Q: What does DD-RSH-CAM give for the Ni interstitial (Ni_i) in B1 PbS (remark: this charge state isn't settled)?
A: The nearest-neighbor Ni-S distance (charge state +2) is 2.39 Å.